Computed values

Formula	Space group	System	Theory	Remark	Result
Ca9Bi3N2	P-3m1, no. 164	-	BLYP	-	DOS near E_F (about ±0.4 eV) 0.430 states/eV per atom
Rh3Cu5	R-3m, no. 166	neutral rhodium vacancy, supercell size: 32 atoms	r²SCAN+D3(BJ)-ATM	-	DOS near E_F (about ±0.4 eV) 0.827 states/eV per atom
Ti2W2AlC3	P6_3mc, no. 186	substitutional tantalum impurity at the titanium site (6-fold site), 25% Ta doping	TPSS	-	DOS near E_F (about ±0.4 eV) 0.344 states/eV per atom
Fe3Ni2Cu	C2, no. 5	-	r2SCAN	-	DOS near E_F (about ±0.4 eV) 0.693 states/eV per atom; DOS spin polarization near E_F -60.37 %; max. atomic spin moment m_s 2.979 μ_B
BaCu	R-3m, no. 166	-	WC	doubtful: the average over energy may be far from the value at the Fermi level itself, and can even change the other way	DOS near E_F (about ±0.4 eV) 0.656 states/eV per atom
Hf2TaAu	P4/mmm, no. 123	substitutional manganese impurity at the tantalum site, site fraction 1/8	r2SCAN	-	DOS near E_F (about ±0.4 eV) 0.883 states/eV per atom
La3AlO	Pm-3m, no. 221	-	HISS	-	DOS near E_F (about ±0.4 eV) 0.474 states/eV per atom
NiCu5	Amm2, no. 38	neutral copper antisite on the nickel site, supercell size: 36 atoms	HISS	-	DOS near E_F (about ±0.4 eV) 0.239 states/eV per atom
TiVSi4	C2/m, no. 12	-	LDA	-	DOS near E_F (about ±0.4 eV) 0.486 states/eV per atom
Ti3IrPdIn3	P-6, no. 174	-	PBEsol	-	DOS near E_F (about ±0.4 eV) 0.745 states/eV per atom
Sc4As3Te	P6_3/mmc, no. 194	-	AM05+SOC	-	DOS near E_F (about ±0.4 eV) 0.320 states/eV per atom
C11b Cr2Al	I4/mmm	Be substituting for Al, 11.1% Be	SCAN	-	DOS near E_F (about ±0.4 eV) 0.680 states/eV per atom
Pt2S2SeTe	P2/m, no. 10	neutral platinum vacancy (next to 4 S and 2 Se), supercell size: 24 atoms	r²SCAN+rVV10	-	DOS near E_F (about ±0.4 eV) 0.381 states/eV per atom
VIr6Rh	P4/mmm, no. 123	-	HSE06	-	DOS near E_F (about ±0.4 eV) 0.674 states/eV per atom
Sc3Te4	P-1, no. 2	substitutional phosphorus impurity at the tellurium site (4-fold site), site fraction 1/20	PBEsol	-	DOS near E_F (about ±0.4 eV) 0.431 states/eV per atom
NbWPd2Si2	P2_1/m, no. 11	-	MS-PBEl	-	DOS near E_F (about ±0.4 eV) 0.462 states/eV per atom